According to DFT (r2SCAN), a neutral Ti vacancy in Ti6Al2N [Fm-3m] (36-atom cell, from the pure elements) has a formation enthalpy of 2.50 eV. At the hybrid DFT (HSE06) level, the neutral point defect $\mathrm{V_{Si}}$ in HfSiC$_{2}$ [Pmc2$_{1}$] (32-atom host supercell) shows an average displacement of first-nearest-neighbor atoms away from the defect site of 0.010 Å and a largest displacement magnitude among host-lattice atoms of 1.165 Å. At the hybrid DFT (HSE06) level, Mg$_{3}$Y$_{3}$Rh$_{2}$Zn [P31m] shows a density of states within about 0.4 eV of the Fermi energy of 0.555 states/eV per atom. At the hybrid DFT (HSE06) level, the point defect $\mathrm{Sc_{Hf}}$ (8-fold site) in Hf$_{5}$Ir$_{3}$ [P6$_{3}$/mcm] (1 in every 20 substituted) shows a density of states within about 0.4 eV of the Fermi energy of 0.683 states/eV per atom. At the vdW-DF-C09 level, CsTcF$_{6}$ [R-3m] shows a calculated energy gap of 0.00 eV. According to DFT (PBEsol), a neutral Li interstitial in Cs2RbFeF6 [Fm-3m] (30-atom cell) has a total spin magnetic moment of the cell of 14 μB and a largest single-site spin moment (m$_{max}$) of 3.916 μB. According to hybrid DFT (HSE06), the (100) surface of Lu2Te3 [Fddd] (8.4 Å film) has a calculated energy gap of 1.67 eV. At the DFT (PBEsol) level, CuPtSb [F-43m] shows a lowest ω$_{opt}$(Γ) (< 0 if imaginary) of 137.7 1/cm. According to DFT (r2SCAN), the (10-10) surface of Ta$_{2}$RuAl$_{3}$ [P6$_{3}$/mmc] (4.4 Å slab) has a surface formation energy of 2.12 J m⁻². According to hybrid DFT (HSE06), the (11-20) surface of BaLaPd2Ga2 [P-3m1] (6.8 Å film) has a calculated energy gap of 0.00 eV. At the HSE12+SOC level, the (110) surface of TaVW4 [P4/mmm] (6.7 Å film) shows a work function of 4.93 eV. At the r2SCAN+rVV10 level, H2CoO2 [P-3m1] shows a length of lattice vector a of 3.120 Å, a cell length c of 4.511 Å, a density of 4.058 g/cm3, a mean nearest-neighbour distance of 1.192 Å and an average interlayer spacing of 4.511 Å. When it is measured, a = 3.195, c = 4.66 Å (β, C6 type) and the density is 3.81 g/cm³ (β, C6 type).